Q: What does PBEsol give for S on the N site (site 1 of 3) in ZrNb2N3 (P-6m2, hexagonal) (1 of 24 replaced)?
A: The density of states within about 0.4 eV of the Fermi level is 0.309 states/eV per atom.

Task: estimate the rev-vdW-DF2 result for VNbCSn (P-6m2).
Answer: density of states within about 0.4 eV of the Fermi level 0.664 states/eV per atom

Task: estimate the rVV10 result for a neutral Mo vacancy (site 2 of 3) in NbMo3Se6Te2 (P3m1, trigonal) (cell size N_atoms = 36).
Answer: density of states within about 0.4 eV of the Fermi level 0.489 states/eV per atom

Q: What does LDA give for a neutral Sb antisite on the Sn site in Sr2SnSb2 (P4/mbm, tetragonal) (cell size N_atoms = 30)?
A: The density of states within about 0.4 eV of the Fermi level is 0.530 states/eV per atom.

Task: estimate the r2SCAN+D3(BJ) result for HfZrSeSTe2 (C2/m, monoclinic).
Answer: density of states within about 0.4 eV of the Fermi level 0.245 states/eV per atom and energy of mixing from HfZrSe2Te2 and HfZrS2Te2 in the P-3m1 structure 0.986 meV/atom

Task: estimate the HSE06 result for Pb on the Ta site (site 2 of 5) in Ta11Nb (Cmmm, orthorhombic) (dopant: Pb, 3.03%).
Answer: density of states within about 0.4 eV of the Fermi level 0.905 states/eV per atom

Task: estimate the PBEsol result for Ti4NiAg (P4/mmm).
Answer: density of states within about 0.4 eV of the Fermi level 0.761 states/eV per atom, shear modulus (Hill average) 58.99 GPa, Young's modulus (Hill average) 155.0 GPa, elastic constant C11 230.6 GPa, elastic constant C12 71.28 GPa and elastic constant C13 119.6 GPa

Task: estimate the r²SCAN result for As substituting for Sn in K2NbSnO6 (Fm-3m) (1 in 4).
Answer: density of states within about 0.4 eV of the Fermi level 0.408 states/eV per atom

Task: estimate the PBEsol result for Lu on the Nb site in β-niobium hemicarbide (P-31m, trigonal) (1 of 18 replaced).
Answer: density of states within about 0.4 eV of the Fermi level 0.560 states/eV per atom

Q: What does AM05 give for Al on the Si site (site 2 of 4) in TaW4Ge2Si8 (I4/mmm, tetragonal) (dopant: Al, 6.25%)?
A: The density of states within about 0.4 eV of the Fermi level is 0.213 states/eV per atom.

Q: What does LDA give for Ti7VMo4Co4 (Fd-3m) (far pair)?
A: The density of states within about 0.4 eV of the Fermi level is 0.872 states/eV per atom.

Task: estimate the r2SCAN+rVV10 result for Ti on the Sc site (site 2 of 2) in Sc3ZrPd12 (P4/mmm, tetragonal) (1 of 6 replaced).
Answer: density of states within about 0.4 eV of the Fermi level 0.470 states/eV per atom